* cubic Zn-La compound Zn₂La (Fd-3m, #227), neutral Cᵢ, 24-atom simulation cell, Zn-rich chemical potentials: DFT (PBE) (remark: doubtful) formation energy 1.93 eV
* hexagonal sodium platinum boride NaPt₃B (P6/mmm, #191), neutral V_{Na} (14-fold site), 30-atom host supercell, chemical potentials taken from the elemental phases: AM05 (remark: doubtful: it includes the strain energy of another functional's geometry) formation energy 1.57 eV
* rhombohedral titanium tantalum carbide TiTaC₂ (R-3m, #166), neutral V_{Ti}, 28-atom host supercell, chemical potentials taken from the elemental phases: DFT (PBE) (remark: doubtful: it includes the strain energy of another functional's geometry) formation energy 6.29 eV
* rock-salt magnesium selenide (Fm-3m, #225), neutral Oᵢ, 32-atom simulation cell, Se-rich chemical potentials: DFT (PBEsol) formation energy -1.15 eV
* tetragonal Ti-W-Al compound TiWAl₆ (P4/mmm, #123), neutral V_{W}, 32-atom host supercell, chemical potentials taken from the elemental phases: SCAN (remark: doubtful: it includes the strain energy of another functional's geometry) formation energy 0.67 eV
* triclinic GeSi₅Sn₆ (P1, #1), neutral V_{Si} (site 1 of 5), 24-atom host supercell, chemical potentials taken from the elemental phases: PBE+D3 (remark: doubtful: it includes the strain energy of another functional's geometry) formation energy 0.66 eV
* hexagonal niobium diboride, neutral Nᵢ, 24-atom simulation cell, Nb-rich chemical potentials: DFT (r2SCAN) formation energy 4.47 eV
* Li4PbSe2I2 (P4/mmm), neutral Pb vacancy, 36-atom cell, from the pure elements: PBE+D3 (remark: doubtful: it includes the strain energy of another functional's geometry) formation energy 2.69 eV
* monoclinic O₇ScSi₂Y (C2, #5), neutral Siᵢ, 33-atom host supercell, chemical potentials taken from the elemental phases: DFT (r2SCAN) formation energy 5.30 eV
* monoclinic Al₂GaIn₂N₈Y₃ (Cm, #8), neutral Y_{In} (site 2 of 2), 32-atom host supercell, chemical potentials taken from the elemental phases: DFT (r2SCAN) formation energy -3.98 eV
* rhombohedral BrIO₆Rb₂ (R3m, #160), neutral Iᵢ, 30-atom host supercell, chemical potentials taken from the elemental phases: MACE-MPA-0 (machine-learned potential) formation energy 1.22 eV
* ZnS (R3m), neutral Zn vacancy (site 1 of 4), 32-atom cell, Zn-rich: LAK (remark: doubtful: it includes the strain energy of another functional's geometry) formation energy 4.69 eV
* ZrSSe (P63mc), neutral Se interstitial, 24-atom cell, from the pure elements: PET-OMat-S (machine-learned potential) (remark: doubtful: it includes the strain energy of another functional's geometry) formation energy 1.02 eV
* monoclinic calcium metavanadate (C2/m, #12), neutral Hᵢ, 27-atom host supercell, chemical potentials taken from the elemental phases: DFT (PBE) (remark: doubtful: it includes the strain energy of another functional's geometry) formation energy -0.05 eV
* monoclinic magnesium tin oxide MgSnO₂ (Pm, #6), neutral V_{O} (site 4 of 6), 24-atom host supercell, chemical potentials taken from the elemental phases: rev-vdW-DF2 formation energy 4.23 eV
* tetragonal Ga₂S₂Te (I4₁md, #109), neutral Te_{S}, 30-atom host supercell, chemical potentials taken from the elemental phases: DFT (PBEsol) formation energy 0.95 eV
* rhombohedral titanium aluminum oxide TiAlO₃ (R3c, #161), neutral V_{O}, 40-atom host supercell, chemical potentials taken from the elemental phases: DFT (PBEsol) formation energy 6.17 eV
* rock-salt indium nitride, neutral V_{In}, 32-atom simulation cell, In-rich chemical potentials: DFT (PBE) formation energy 3.53 eV
* Pt2Si (P31m), neutral Pt-on-Si antisite (site 2 of 2), 27-atom cell, Si-rich: SCAN (remark: doubtful: it includes the strain energy of another functional's geometry) formation energy 4.70 eV
* trigonal titanium tungsten nitride TiWN (P3m1, #156), neutral V_{Ti}, 27-atom host supercell, chemical potentials taken from the elemental phases: DFT (PBEsol) formation energy 3.47 eV
* trigonal indium gallium aluminum phosphide InGaAlP₃ (P3m1, #156), neutral P_{Ga}, 24-atom host supercell, chemical potentials taken from the elemental phases: PET-OMAD-S (machine-learned potential) formation energy 2.01 eV
* triclinic Sb₆SeTe₈ (P1, #1), neutral V_{Sb} (site 1 of 6), 30-atom host supercell, chemical potentials taken from the elemental phases: PET-OMat-S (machine-learned potential) formation energy 1.77 eV
* rhombohedral Ru-Ir compound Ru₅Ir (R32, #155), neutral V_{Ru} (next to 3 Ir and 9 Ru), 24-atom simulation cell, Ir-rich chemical potentials: DFT (PBEsol) formation energy 2.89 eV
* cubic cesium potassium nickel fluoride CsKNiF₆ (F-43m, #216), neutral V_{K}, 36-atom host supercell, chemical potentials taken from the elemental phases: DFT (PBEsol) formation energy 6.45 eV